First-principles data

ZnF<sub>2</sub>(110) slab with one more ZnF<sub>2</sub> unit, reaction Zn* + 2 F* + Sn(acac)2(g) → ZnF(acac)(g) + SnF(acac)(g) at the added Zn atom (originally bonded to 5 F), 1.65 nm² cell by RPBE//r2SCAN+rVV10 (remark: r2SCAN+rVV10 missed its lab check on which materials etch) -> overall reaction energy per atom removed -0.11 eV
VSi<sub>2</sub> (vanadium disilicide) (space group P6<sub>2</sub>22), self-supporting film (orientation (10-10), thickness 0.74 nm), 11 atomic layers, both faces Si-terminated and cut 0.64 Å above the next Si layer, 300 K, current along [0001] by r²SCAN (remark: not checked against measurements) -> ballistic conductance per width (Fermi level shifted by -0.2 eV) 3.35 G₀/nm, ballistic conductance per width (Fermi level shifted by -0.1 eV) 3.28 G₀/nm, ballistic conductance per width (Fermi level shifted by +0.1 eV) 4.03 G₀/nm, ballistic conductance per width (Fermi level shifted by +0.2 eV) 3.63 G₀/nm
amorphous mixed oxide of indium, gallium and zinc in the atomic proportions 1:3:2, nearest metal to an H on metal at an O vacancy holding one H (charge +1) by HSE06 on r2SCAN geometries (remark: such values missed their lab check; a learned potential made the glass) -> size of the quadrupole coupling C_Q of ⁷¹Ga (mean over 14 sites where that is Ga) 18.9 MHz, size of the quadrupole coupling C_Q of ⁷¹Ga (lowest of 14 sites where that is Ga) 8.6 MHz, size of the quadrupole coupling C_Q of ⁷¹Ga (highest of 14 sites where that is Ga) 27.9 MHz, scatter (1σ) of the size of the quadrupole coupling C_Q of ⁷¹Ga (over 14 sites where that is Ga) 5.4 MHz, size of the quadrupole coupling C_Q of ⁷¹Ga (mean over the 10 sites where it's bonded to 3 O and 1 H) 18.8 MHz, size of the quadrupole coupling C_Q of ⁷¹Ga (mean over the 4 sites where it's bonded to 4 O and 1 H) 19.2 MHz
attack of water that breaks the Ge–Ge bond of the SiGe cluster model Ge(GeH<sub>3</sub>)(SiH<sub>3</sub>)(OH)-GeH<sub>3</sub> in the aqueous phase, 3 further explicit waters, in pure water, direct path with no adduct by ωB97M-V/C-PCM//B3LYP-D4 (remark: this method missed its lab check) -> Gibbs energy of the reactant complex relative to the separated reactants (25 °C) 20.2 kJ/mol, Gibbs energy of the transition state relative to the separated reactants (Ge-O forms, Ge-Ge breaks and H transfer, 25 °C) 148.7 kJ/mol, Gibbs energy of the product complex relative to the separated reactants (25 °C) 22.7 kJ/mol
splitting of a free SnFI<sub>2</sub> molecule into neutral SnI<sub>2</sub> and F fragments by PBE0-D3(BJ)//ωB97X-D3(BJ) (remark: not checked against measurements) -> bond dissociation energy at 0 K 3.10 eV
free pair of neutral chromium and zirconium atoms, lowest electronic state found, head-on collision, by centre-of-mass energy by scalar-relativistic ωB97M-V (remark: not checked against measurements) -> distance of closest approach (at 1000 eV) 0.581 Å, distance of closest approach (at 3000 eV) 0.4017 Å
gas-phase dissociative ionization e⁻ + SiEt2Cl → SiEt2⁺ + Cl + 2 e⁻ by ωB97M-V//ωB97X-D3(BJ) (remark: not checked against measurements) -> thermochemical threshold energy at 0 K 11.26 eV
amorphous Ga-Zn oxide (Ga:Zn = 5:1), Ga atom (neighbours O at 1.89, 1.93, 1.94, 1.99 and 2.06 Å; nearest metal Zn at 2.69 Å; 3.8 Å from the defect) at an O vacancy (charge +1; the missing O was bonded to 3 Ga; nearest metals Ga at 1.6 Å, Ga at 1.7 Å, Ga at 2.6 Å, Ga at 3.3 Å and Ga at 3.4 Å) by HSE06 on r2SCAN geometries (remark: not checked against measurements; a learned potential made the glass; the structure isn't a minimum in HSE06; this method's Ga and In couplings were 30 to 70% too small in two measured radicals; the isotropic part lacks core polarization; this form is never the stable one in HSE06) -> isotropic ⁶⁹Ga hyperfine coupling -9.7 MHz, principal ⁶⁹Ga hyperfine value (smallest in size) -9.2 MHz, principal ⁶⁹Ga hyperfine value (middle in size) -9.8 MHz, principal ⁶⁹Ga hyperfine value (largest in size) -10.0 MHz
formation of Al(N(CH<sub>3</sub>)<sub>2</sub>)2* and acac* from (acac)Al(N(CH<sub>3</sub>)<sub>2</sub>)2* on NiAl(110) terminated by both Al and Ni atoms, acac: acetylacetonate by RPBE//rev-vdW-DF2 (remark: this method puts whole depositions too far uphill) -> reaction energy (each species adsorbed separately) 0.53 eV
the gas-phase reaction TiCl3(OEt) → TiCl3 + OEt by PBE0-D3(BJ) (remark: not checked against measurements) -> bond dissociation enthalpy at 298 K 376.4 kJ/mol, reaction entropy at 298 K and 1 bar 177 J/(mol K)
clean TiO<sub>2</sub> anatase (101), ordered monolayer of the thiol C10H5F17S (R-SH → RS* + H*, R = 1H,1H,2H,2H-perfluorodecyl, H* on a surface anion), 2.07 molecules per nm², 2 per cell by rev-vdW-DF2 (remark: protons moved, so the layer isn't quite the equation's product) -> number of gauche bonds in the tails 0 per cell, mean number of bonds to the surface 1 per molecule, mean bond length from the molecule's S to the surface's Ti 2.75 Å
an adlayer of atomic Al on Al-terminated Al3Ta(110), 1.4 nm² cell by rev-vdW-DF2 (remark: not checked against measurements; lies above a mixture of thinner and denser layers in rev-vdW-DF2) -> mean formation energy per adsorbate (2.2 per nm², against Al(s)) 0.21 eV, mean formation energy per adsorbate (4.3 per nm², against Al(s)) 0.14 eV, mean formation energy per adsorbate (6.5 per nm², against Al(s)) 0.11 eV, mean formation energy per adsorbate (8.6 per nm², against Al(s)) 0.07 eV, mean formation energy per adsorbate (10.8 per nm², against Al(s)) 0.07 eV, mean formation energy per adsorbate (12.9 per nm², against Al(s)) 0.05 eV
perovskite CaTiO3 with 2 La for Ca and 1 Ca vacancy in 8 formula units, lowest arrangement found, stress-free, space group Pmm2, pseudocubic axes a ≤ b ≤ c, single domain at 0 K and fixed strain by LDA (remark: the same calculation in r2SCAN+rVV10 missed its lab check; the perovskite cell's tilts and polarity may come from its cation order; the cell is polar, so this may be a frozen ferroelectric's response; r2SCAN+rVV10 overestimates undoped CaTiO3's permittivity) -> permittivity between fields of ±1 MV/cm (along a) 117, polarization induced by 1 MV/cm (along a) 10.26 μC/cm², energy density stored at 1 MV/cm (along a) 4.73 J/cm³
amorphous mixed oxide of indium, gallium and zinc in the atomic proportions 1:1:4, Zn atom (with a share of the trapped electrons; neighbours O at 1.90, 2.03 and 2.14 Å; nearest metal In at 2.45 Å; 2.64 Å from the defect) at interstitial H (charge -1; as a hydroxyl; nearest metals Ga at 2.5 Å, Zn at 2.6 Å, Zn at 2.6 Å, In at 2.6 Å and Zn at 2.7 Å) by LAK ΔSCF on r2SCAN geometries (remark: not checked against measurements; a learned potential made the glass; it may ionize in a larger cell; metals trap two of the electrons, and in HSE06 such forms are almost never as stable as charge +1; without the cell's charged background, about 0.2 eV higher per unit of positive charge) -> core-level Zn 2p binding-energy shift (relative to its element's mean in the defect-free film) -0.06 eV
HfSiO4 (space group I41/amd), vacancy of Hf, charge +2, spin 1, about C2 symmetry, nucleus: Si with 4 O at 1.60 to 1.70 Å, 1.7 Å from the atom with the most spin, mean of 2 alike by DD-PBE0 on HSE06 geometries (remark: the state is in doubt; the isotropic part lacks core polarization) -> isotropic ²⁹Si hyperfine coupling a 15.9 MHz, axial ²⁹Si hyperfine coupling b (A∥ = a + 2b) -0.56 MHz
amorphous GaZnO_x (Ga/Zn = 1/2), Zn atom (with a share of the trapped electrons; neighbours O at 1.98, 2.04 and 2.04 Å; nearest metal Zn at 2.49 Å; 1.51 Å from the defect) at an O vacancy (charge 0; the missing O was bonded to 4 Zn; nearest metals Zn at 1.5 Å, Zn at 1.5 Å, Zn at 1.8 Å, Ga at 2.9 Å and Zn at 3.0 Å) by r²SCAN (remark: such values missed their lab check; a learned potential made the glass) -> quadrupole coupling C_Q of ⁶⁷Zn 8.5 MHz, field-gradient asymmetry η 0.61